Crystal; Space group; System; Theory; Result
Sc₄TeS₂; R3̄m, #166; (011̄8) surface plane; r2SCAN+rVV10; WF 3.06 eV
Cs6PbF8; R-3; -; PBE0; magnetic moment 0.00 Bohr magnetons per atom
MgHg₂Te₃; Cc, #9; -; r2SCAN; magnetic moment 0.00 Bohr magnetons per atom
Th₇Ir₃; P6₃mc, #186; -; r2SCAN; atomic volume 27.7 Å^3/atom
CaGeTe2; R-3m; -; HSE06; calculated VBM–CBM gap 2.09 eV
Ga2GeS; I-42d; (211) surface; r2SCAN+rVV10; γ_surf 0.84 J/m2
Cd2B2O5; P-1; (10-2) surface; r2SCAN; γ_surf 0.46 J/m2
SrMg2F6; P-31m; -; r2SCAN; largest principal value of the r2SCAN BTE lattice thermal conductivity tensor at 300 K 5.94 W m-1 K-1